In2PSb (space group P3m1, No. 156) by WC -> calculated band gap 0.00 eV